DFT results

Calculations on wurtzite-type AlN with lanthanum substituted on 33.3% of the cation sites ((0001) film at -2% biaxial strain, one quasi-random Al32La16N48 cell) with r2SCAN meta-GGA (remark: not checked against measurements) yield an open-circuit longitudinal sound velocity along the c axis of 6.95 km/s.
Calculations on wurtzite-type GaN with yttrium substituted on 50% of the cation sites (stress-free, one quasi-random Ga24Y24N48 cell) with HSE06 hybrid DFT (remark: not checked against measurements) yield an open-circuit longitudinal sound velocity along the c axis of 6.14 km/s.